Calculated properties

Task: estimate the PET-OMat-S (machine-learned potential) result for a neutral Cd vacancy (site 2 of 2) in MgCd2Zn3O6 (P3m1) (36-atom cell, from the pure elements).
Answer: formation energy 4.30 eV